ordered InP0.8Sb0.2 (Imm2) was studied in r²SCAN, where its longest In bond length in the first coordination shell equals 2.800 Å.
Within GGA-PBEsol, ordered InTe0.5S0.5 (Pmn2_1) ([001] axis strained uniaxially by +2.4%) is found to have a longest In bond length in the first coordination shell of 2.894 Å and a ⟨ε_⊥⟩ of -1.269 %.
ScInAl2N4 (P2/m) (+1% biaxial strain in the (001) plane) was studied in r²SCAN, where its longest In bond length in the first coordination shell equals 2.278 Å and its ε_⊥ (normal to the (001) plane) equals -0.347 %.
In3SbTe2 (Immm) (at 2 GPa) was studied in r²SCAN, where its longest In bond length in the first coordination shell equals 3.098 Å and its ΔV/V equals -3.610 %.
YInO3 (Pnma) was studied in HSE, where its longest In bond length in the first coordination shell equals 2.220 Å.
In2O3 (C2/m) ([100] axis strained uniaxially by +3%) was studied in HSE, where its longest In bond length in the first coordination shell equals 2.814 Å and its ⟨ε_⊥⟩ equals -0.648 %.
Within r²SCAN, InZn3AgS5 (P1) (under 3 GPa pressure) is found to have a longest In bond length in the first coordination shell of 2.484 Å and a ΔV/V of -3.842 %.
Sn2InPtBa (Imm2) (+0.8% isotropic strain within the (001) plane) was studied in r²SCAN, where its longest In bond length in the first coordination shell equals 2.728 Å and its ε_⊥ (normal to the (001) plane) equals -0.781 %.
Within HSE, TaInO4 (Cmmm) (+4.5% isotropic strain within the (001) plane) is found to have a longest In bond length in the first coordination shell of 2.368 Å and an ε_⊥ (normal to the (001) plane) of -2.177 %.
In2Te (C2/m) (-1.5% isotropic strain within the (001) plane) was studied in GGA-PBEsol, where its longest In bond length in the first coordination shell equals 3.336 Å and its ε_⊥ (normal to the (001) plane) equals 1.116 %.
super-Cmcm InSb ([001] axis strained uniaxially by +2.4%) was studied in GGA-PBEsol, where its longest In bond length in the first coordination shell equals 3.599 Å and its ⟨ε_⊥⟩ equals -0.441 %.
Within HSE, In2Tl3Cl2Br3 (Cm) (+1.2% isotropic strain within the (001) plane) is found to have a longest In bond length in the first coordination shell of 3.378 Å and an ε_⊥ (normal to the (001) plane) of -1.278 %.